DFT results

## ScAl2N3 (I-4m2), uniaxial [100] strain of -2.25%, laterally clamped
PET-OMat-S (machine-learned potential) results
E_strain: 6.239 meV atom⁻¹
uniaxial stress (tension positive): -7.576 GPa

## NbWSSe3 (P3m1)
PBEsol results
calculated band-gap energy: 0.0 eV

## CuGe2P3 (Imm2)
PET-MAD-S 1.6 (machine-learned potential) results
remark: without LO-TO splitting
highest optical phonon frequency at Γ: 366 1/cm

## Be2Cd2SeS3 (Pm)
WC results
cell volume per atom: 20 Å³ per atom